First-principles data

| crystal | symmetry | system | theory | remark | result |
|---|---|---|---|---|---|
| an N dangling bond (backed by two Si) near the interface of SiO2 on Si3N4 | - | 4.9 Å into the amorphous Si3N4 from interface 1, total charge +1, reaction: N-H → bare N + H on a nearby anion | r2SCAN + transition-state theory with a kT/h prefactor | one path at one site in one model; the products have a lower arrangement; not checked against measurements | log10 of the backward rate constant in s⁻¹, including ZPE correction, at 125 °C 7.5; log10 of the backward rate constant in s⁻¹, including ZPE correction, at 400 °C 9.9 |
| bare β-Ga₂O₃ (010) surface | - | surface O atom (bonded to Mo of the adsorbate; 0.1 Å above the adsorbate-free surface's top heavy atom) beside intact adsorbed MoF6, adsorbed at a surface density of 0.73 × 10¹⁴ per cm² | r2SCAN ΔSCF on r2SCAN+rVV10 geometries | its lab check passed, but had no case like this; the surface is metastable, as it has a lower form; partly dissociated, with a bond stretched by over 18%; at best metastable, as a reacted form is lower; a bond of the surface opens | initial-state contribution to the O 1s core-level shift relative to the substrate peak 1.10 eV |
| gaseous Si(NH2)(OMe)2 | - | name: amidodimethoxosilicon | binary-encounter-Bethe (BEB) theory on G0W0 levels//ωB97X-D3(BJ) | not checked against measurements | total ionization cross section at an incident electron energy of 8 eV 0.0143 Å²; total ionization cross section at an incident electron energy of 10 eV 0.256 Å²; total ionization cross section at an incident electron energy of 12 eV 0.755 Å²; total ionization cross section at an incident electron energy of 15 eV 2.14 Å²; total ionization cross section at an incident electron energy of 20 eV 5.28 Å²; total ionization cross section at an incident electron energy of 30 eV 10.1 Å² |
| trigonal Si₃N₄ | P31c, trigonal | α-Si₃N₄-type structure, pulled along [2-1-10], all other stress components zero | r2SCAN meta-GGA | - | strain energy at 1% tensile strain 1.2 meV atom⁻¹; strain energy at 2.5% tensile strain 7.4 meV atom⁻¹; strain energy at 5% tensile strain 29.0 meV atom⁻¹; strain energy at 7.5% tensile strain 64.1 meV atom⁻¹; strain energy at 10% tensile strain 111.6 meV atom⁻¹; strain energy at 12.5% tensile strain 170.1 meV atom⁻¹ |
| gaseous Hnacnac | - | name: N,N'-dimethyl-2,4-pentanediimine (enamine) | G0W0@ωB97X-D3(BJ)//ωB97X-D3(BJ) | not checked against measurements | binding energy of occupied level 24, counted from the highest, with levels of like energy grouped 28.7 eV |
| decomposition of adsorbed IrCl(CO)₃ to adsorbed IrCl(CO)₂ and CO over Al/Ir-terminated IrAl(110) with 15.6 preadsorbed iridium atoms per square nanometer | - | surface cell area 1.02 nm² | harmonic transition-state theory on RPBE//rev-vdW-DF2 | the barrier may be far too high, as the path may not begin at the reactant's lowest pose; may be too fast, as any rise to the separated fragments isn't counted | common logarithm of the reaction probability per molecule striking the surface from the gas at 300 °C 0.0 |
| α-quartz SiO2(0001) with 9.7 geminal silanols per nm², after 9.7 exchanges per nm² of OH for F | - | one impact of a neutral 25 eV Ar atom, incident along the normal, on a line that passes 1.19 Å from F 1.3 Å above the top and 1.39 Å from Si at the top, slab at 0 K, depths below the host's highest atom, negative above it | r2SCAN molecular dynamics | one trajectory, not a mean | kinetic energy of the projectile at t = 1.2 fs 25.01 eV; kinetic energy of the projectile at t = 7.1 fs 24.88 eV; kinetic energy of the projectile at t = 13.1 fs 23.77 eV; kinetic energy of the projectile at t = 19.3 fs 19.10 eV; kinetic energy of the projectile at t = 20.7 fs 17.92 eV; kinetic energy of the projectile at t = 26.5 fs 15.52 eV |
| ZB InP | - | vacancy–Se complex (V_In–Se_P), most stable configuration of each charge state | HSE06 hybrid DFT | - | trace of the relaxation volume tensor for q = -1, E_F at the VBM -9.5 Å^3; trace of the relaxation volume tensor for q = -1, E_F at the CBM -23.7 Å^3; min. slope of formation energy vs. (001) biaxial tensile strain across orientational variants of the defect, q = -1, E_F = VBM 28 meV/%; maximum dE_f/dε over defect orientations for biaxial tensile strain in the (001) plane, q = -1, E_F at the VBM 43 meV/%; strain derivative of the defect formation energy for uniaxial stress along [110] (tensile strain positive), charge state -1, E_F at the VBM, minimum over defect orientations 6 meV/%; maximum strain derivative of the defect formation energy over orientations, uniaxial tension along [110], charge state -1, Fermi level at the VBM 34 meV/% |
| SiHI2 adsorbed on Ni/Si-terminated NiSi(111) precovered with 1.9 dmap per nm² | - | 1.54 nm² cell, dmap: 1-dimethylamino-2-propoxide | optB88-vdW//rev-vdW-DF2 | the same calculation in rev-vdW-DF2 missed its lab check on clean surfaces; the layer has a lower arrangement that the search missed | formation energy E_f with respect to gaseous HI, SiH₄ and H₂ -2.91 eV |
| amorphous In-Ga-Zn oxide (In:Ga:Zn = 2:1:1) | - | O atom (bonded to 2 In and 1 Ga; 3.97 Å from the defect) at an O vacancy holding two H (charge 0; as two H on metals; the missing O was bonded to 3 In; nearest metals In at 1.9 Å, In at 2.1 Å, In at 2.3 Å, In at 3.1 Å and Ga at 3.4 Å) | LAK on r2SCAN geometries | such values missed their lab check; a learned potential made the glass; the sign means little, as η is near 1 | nuclear quadrupole coupling constant C_Q of ¹⁷O 3.39 MHz |
| product complex of the gas-phase protolysis Sc(Me-amd)Cp2 + HCl → Sc(Me-amd)CpCl + CpH | - | singlet; Me-amd: N,N'-dimethylacetamidinate | PBE0-D3(BJ)//ωB97X-D3(BJ) | not checked against measurements | ΔH(298 K) relative to separated reactants -56.5 kJ/mol |
| the transition state of the gas-phase protolysis SiH3N(CH3)2 + HBr → SiH2BrN(CH3)2 + H2 | - | singlet path | ωB97X-D3(BJ) | - | magnitude of ν_imag 583 cm⁻¹; Si–H bond length (additional bond between the reactants) 1.85 Å; Si-H MBO (additional reactant–reactant bond) 0.20; Σq_Hirshfeld (atoms of reactant 1) 0.30 e |